{"compound": "MoWHO5", "space_group": "Imm2", "system": "far pair", "method": "PBE+rVV10L+U", "remark": "doubtful", "largest spin moment on one atom [μB]": 0.236}
{"compound": "ScGa2N3", "space_group": "P3m1", "system": "neutral missing Ga atom (VGa) (site 2 of 4), 48-atom cell", "method": "HSEsol", "largest spin moment on one atom [μB]": 0.611}
{"compound": "LiCoF4", "space_group": "P21/c", "system": "neutral missing Co atom (VCo), 36-atom cell", "method": "GGA-PBE", "remark": "not the ground state", "largest spin moment on one atom [μB]": 1.864}
{"compound": "MgNiTi2O6", "space_group": "R3", "method": "GGA-PBE", "largest spin moment on one atom [μB]": 1.591}
{"compound": "TiCrO4", "space_group": "Pmn21", "method": "HSE", "largest spin moment on one atom [μB]": 1.736}
{"compound": "NaCrSe2(11-20) surface", "space_group": "R-3m", "system": "3.7 Å film", "method": "GGA-PBEsol", "largest spin moment on one atom [μB]": 2.766}
{"compound": "trirutile iron(II) tantalate(100) surface", "system": "4.8 Å film", "method": "GGA-PBEsol", "largest spin moment on one atom [μB]": 3.470}
{"compound": "ScIn2GaO6", "space_group": "R3", "system": "Mo substituting for In (MoIn) (site 2 of 2), 1 in 8", "method": "GGA-PBE", "remark": "doubtful", "largest spin moment on one atom [μB]": 2.271}
{"compound": "Mn2NiO3(10-10) surface", "space_group": "P-3m1", "system": "5.3 Å film", "method": "GGA-PBEsol", "remark": "doubtful: differences from other cells or methods may come from unequal k-meshes, smearings or other settings", "largest spin moment on one atom [μB]": 3.252}
{"compound": "germanium selenide", "space_group": "Pnma", "system": "neutral missing Ge atom (VGe), under +2% of biaxial strain in the (100) plane, 32-atom cell", "method": "DFT-LDA", "largest spin moment on one atom [μB]": 0.000}
{"compound": "Ge3Si3N8", "space_group": "Pm", "system": "neutral missing Ge atom (VGe) (site 1 of 3), 28-atom cell", "method": "GGA-PBE", "remark": "doubtful", "largest spin moment on one atom [μB]": 0.316}
{"compound": "K2MgCrF6", "space_group": "I4/mmm", "method": "GGA-PBE", "largest spin moment on one atom [μB]": 3.445}
{"compound": "alpha-ferrous sulfate", "experiment": "ordered moment 4.1 μB (orthorhombic, for Fe, 4.2 K)", "method": "HSE", "largest spin moment on one atom [μB]": 3.723}
{"compound": "NiSnBr6", "space_group": "R3", "method": "PW91", "largest spin moment on one atom [μB]": 1.389}
{"compound": "Mg2Mn3O8", "space_group": "C2/m", "method": "r²SCAN", "largest spin moment on one atom [μB]": 2.857}
{"compound": "carbon", "system": "B on a lattice site (BC) in a sheet, 1 in 32", "method": "HSE", "largest spin moment on one atom [μB]": 0.129}